Computed values

When V_O + 2 F near the m-HfO₂(001)/a-SiO₂ interface (0.5 Å from interface 2, on the monoclinic HfO₂ side) is calculated with HSE (remark: one site in one model; shallow levels aren't counted; includes a wider rearrangement of the stack), the stable charge across the gap of monoclinic HfO2 is 0.00 e.